DFT results

Task: estimate the HISS result for Al_In near the a-HfO₂/a-In₃GaZn₂O₈ interface (1.5 Å from interface 1 on the amorphous In₃GaZn₂O₈ side) (remark: one site in one model; shallow levels aren't counted; includes a wider rearrangement of the stack).
Answer: stable charge with the Fermi level at the VBM of amorphous In3GaZn2O8 2 e and stable charge with the Fermi level at the CBM of amorphous In3GaZn2O8 0.00 e

Q: What does HSE give for substitutional Al on an In site with added H near the amorphous Al₂O₃/amorphous In₃GaZn₂O₈ interface (6.6 Å from interface 1 on the amorphous In₃GaZn₂O₈ side) (remark: one site in one model; shallow levels aren't counted; includes a wider rearrangement of the stack)?
A: The stable charge with the Fermi level at the VBM of amorphous In3GaZn2O8 is 3 e and the stable charge with the Fermi level at the CBM of amorphous In3GaZn2O8 is 1 e.